We ran r²SCAN on AlMnSi (space group P4/nmm) and found that its maximum magnetic moment on an individual atom is 2.20 μ_B, its magnetisation μ_0M is 0.60 T, its absolute spin polarisation at the Fermi level is 25 % and its energy by which FM order is favored over the best competing order is 21 meV per magnetic atom.
When SnTiO3 (space group R-3c) is calculated with r2SCAN+rVV10, the formation energy per atom is -2.43 eV/atom.
When Ta11HfC6 (space group P-3m1) is calculated with r²SCAN, the formation energy per atom is -0.70 eV/atom.
When InPbCaLiSe4 (space group Imma) is calculated with r²SCAN, the volume is 24.8 A^3/atom.
When La6Sr21O26 (space group Immm) is calculated with r²SCAN, the transparency bandwidth above the lowest plasmon energy is 0.17 eV, the width of the hyperbolic energy window is 0.00 eV, the chroma C* is 8, the L* colour parameter is 32, the a* (redness/greenness) is 0.00 and the b* component in CIE L*a*b* color space is 8.
We ran r²SCAN on Mg4B6O13 (space group I-43m) and found that its magnetization M is 0.00 Bohr magnetons per atom.
We ran r2SCAN+U on Cu3K5O4 (space group P21) and found that its bulk elastic modulus is 24 GPa.
When Y2LaSr2Se4I2 (space group P3m1) is calculated with r2SCAN+rVV10, the bulk elastic modulus is 36 GPa.
When the (110) surface of CaW4C4 (space group I4/m) is calculated with GGA-PBEsol, the E_surf is 2.14 J m⁻².
When CdTe2 (space group Pbca) (temperature: 600, bands: hse06, carriers: electrons, doping: 19) is calculated with perturbation theory (r2SCAN), the ε_∞ (AMSET input) is 12.3.
We ran r²SCAN on Na4(CN)2(CN2) (space group I-42d) and found that its volume is 15.0 A^3/atom.
When CuKTe (space group P63/mmc) (bands: hse06, direction: fastest, kelvin: 300, field: 100, length: 50) is calculated with ensemble Monte Carlo (on r2SCAN's valleys corrected by HSE06), the peak drift velocity v_p of electrons is 1.03 10⁷ cm/s, the field E at which electron v_d reaches 90% of v_max is 14 kV/cm, the threshold field E_th for peak electron velocity is 18 kV/cm, the (v_peak − v_d(2E_peak))/v_peak for electrons is 35 %, the electron v_d (100 kV/cm) is 0.40 10⁷ cm/s and the electron ⟨E⟩ at 100 kV/cm is 0.518 eV.